Simulation summary

[Boltzmann equation in PET-MAD, on a structure that the potential relaxed and DFT didn't] Be7 N6 Si1 [P-4m2, tetragonal], temperature: 300: share of the lattice thermal conductivity that is tunnelling between modes at 300 K by the Boltzmann equation in a learned potential = 2.37 %, share of the heat-carrying phonons' scattering that is by four-phonon collisions at 300 K by the Boltzmann equation in a learned potential = 5.4 %, free path beyond which half of the heat is carried at 300 K by the Boltzmann equation in a learned potential = 18.4 nm, lattice thermal conductivity along a at 300 K by the Boltzmann equation in a learned potential = 36.91 W/(m K), lattice thermal conductivity along b at 300 K by the Boltzmann equation in a learned potential = 36.91 W/(m K), lattice thermal conductivity along c at 300 K by the Boltzmann equation in a learned potential = 11.44 W/(m K)
[Boltzmann equation in PET-MAD, on a structure that the potential relaxed and DFT didn't] Bi1 Mo2 O12 Sc3 [P2/c, monoclinic], temperature: 300: share of the lattice thermal conductivity that is tunnelling between modes at 300 K by the Boltzmann equation in a learned potential = 45.39 %, share of the heat-carrying phonons' scattering that is by four-phonon collisions at 300 K by the Boltzmann equation in a learned potential = 8.5 %, free path beyond which half of the heat is carried at 300 K by the Boltzmann equation in a learned potential = 2.4 nm, lattice thermal conductivity along a at 300 K by the Boltzmann equation in a learned potential = 1.70 W/(m K), lattice thermal conductivity along b at 300 K by the Boltzmann equation in a learned potential = 1.37 W/(m K), lattice thermal conductivity along c at 300 K by the Boltzmann equation in a learned potential = 2.00 W/(m K)
[Boltzmann equation in PET-OMat, on a structure that the potential relaxed and DFT didn't] Ni2 O6 Se1 Zn1 [R-3, rhombohedral], temperature: 300: share of the lattice thermal conductivity that is tunnelling between modes at 300 K by the Boltzmann equation in a learned potential = 7.74 %, share of the heat-carrying phonons' scattering that is by four-phonon collisions at 300 K by the Boltzmann equation in a learned potential = 11.2 %, free path beyond which half of the heat is carried at 300 K by the Boltzmann equation in a learned potential = 10.0 nm, lattice thermal conductivity along a at 300 K by the Boltzmann equation in a learned potential = 5.75 W/(m K), lattice thermal conductivity along b at 300 K by the Boltzmann equation in a learned potential = 5.75 W/(m K), lattice thermal conductivity along c at 300 K by the Boltzmann equation in a learned potential = 1.87 W/(m K)
[Boltzmann equation in PET-OMat, on a structure that the potential relaxed and DFT didn't] O7 Sm3 V1 [C2/m, monoclinic], temperature: 300: share of the lattice thermal conductivity that is tunnelling between modes at 300 K by the Boltzmann equation in a learned potential = 36.39 %, share of the heat-carrying phonons' scattering that is by four-phonon collisions at 300 K by the Boltzmann equation in a learned potential = 8.7 %, free path beyond which half of the heat is carried at 300 K by the Boltzmann equation in a learned potential = 26.5 nm, lattice thermal conductivity along a at 300 K by the Boltzmann equation in a learned potential = 1.72 W/(m K), lattice thermal conductivity along b at 300 K by the Boltzmann equation in a learned potential = 1.17 W/(m K), lattice thermal conductivity along c at 300 K by the Boltzmann equation in a learned potential = 1.50 W/(m K)